{"formula": "regular Ge-Ge bond with added H near the GeO2/Ge(001) interface (model 2)", "case": "in the germanium, 0.0 Å away from interface 1", "xc": "HSE06", "remark": "one site in one model; the passivant doesn't stay bonded at the defect; not checked against measurements", "binding energy (positive if bound) relative to interstitial H 8.6 Å into the Ge (Fermi level at the VBM of Ge) [eV]": 1.65, "binding energy (positive if bound) relative to interstitial H 8.6 Å into the Ge (Fermi level at mid-gap of Ge) [eV]": 1.65, "binding energy (positive if bound) relative to interstitial H 8.6 Å into the Ge (Fermi level at the CBM of Ge) [eV]": 1.00}